[r²SCAN+rVV10] clean W(110), reaction MoOCl4 → MoOCl3* + Cl* (dissociative adsorption), slab model with a 1.13 nm² lateral cell (remark: not checked against measurements; a structure isn't fully relaxed): reaction energy (from the separated reactants to the product, at the best site found) = -7.41 eV
[r²SCAN+rVV10] BF3 adsorbed on hydroxylated rutile SnO2(110), with 4.7 terminal OH and 4.7 bridging OH per nm², coverage 0.78 per nm², intact (remark: a bond of the surface opens): shortest bond from adsorbate B to surface O = 1.49 Å, shortest hydrogen bond (O-H···F, from the surface's H to the acceptor) = 1.63 Å, largest change in B-F bond length on adsorption = 0.125 Å
[ωB97M-V//ωB97X-D3(BJ)] MoOCl₄···Si(NH₂)(OSiH₃)₃ pre-reactive complex leading to Mo(OSi(OSiH₃)₃)(NH₂)Cl₄ in the gas phase, singlet; second reactant: a molecular model of an amino group on oxide; surface modeled: silicon oxynitride (remark: not checked against measurements): enthalpy at 298 K relative to the separated reactants = -58.0 kJ/mol
[r2SCAN meta-GGA] gallium(III) arsenide (space group F4̄3m), relaxed [100] tensile loading at a fixed hydrostatic pressure of 4 GPa, with the pressurized crystal as the stress and strain reference: distance between the Ga-As neighbours that the load stretches most (at 27.5% tensile strain) = 2.569 Å, distance between the Ga-As neighbours that the load stretches most (at 30% tensile strain) = 2.585 Å, distance between the Ga-As neighbours that the load stretches most (at 32.5% tensile strain) = 2.598 Å
[optB88-vdW//rev-vdW-DF2] CH₃CH(CH₃)OH on the (111) surface of nickel (remark: the same calculation in rev-vdW-DF2 missed its lab check): adsorption energy (negative if bound) = -0.81 eV, formation energy (against CH4(g), H2O(g) and H2(g)) = 1.31 eV
[ωB97M-V//PBE0-D3(BJ)] gaseous Cu(dmap)2, dmap: 1-dimethylamino-2-propoxo: ground-state spin multiplicity = 2
[ωB97M-V//ωB97X-D3(BJ)] reactant complex of the gas-phase ligand exchange Ir(MeCp)(chd) + AlCl3 → Ir(chd)Cl + Al(MeCp)Cl2, singlet; chd: 1,3-cyclohexadiene (remark: not checked against measurements): enthalpy at 298 K relative to the separated reactants = -68.8 kJ/mol
[PBEsol on HSE06 geometries] silicon-I, substitutional zinc, charge -1, spin 1/2, about Cs symmetry, nucleus: Si with 4 Si at 2.36 to 2.37 Å, 3.81 Å from the atom with the most spin, mean of 2 alike (remark: the isotropic part lacks core polarization): isotropic ²⁹Si hyperfine coupling a = -13.2 MHz, axial ²⁹Si hyperfine coupling b (A∥ = a + 2b) = -4.13 MHz